[B3LYP] CuAlTeS (Cc, no. 9): E_f = -0.81 eV per atom
[r2SCAN+rVV10] Cs3Bi2Ta3O12 (C2/m, no. 12): E_f = -2.45 eV per atom
[HSE] Gd2Ge2O7 (gadolinium pyrogermanate) (C2/m, no. 12): theoretical bandgap energy = 5.78 eV
[r2SCAN+rVV10] CsNaBiS2 (Pc, no. 7): bulk modulus K = 18 GPa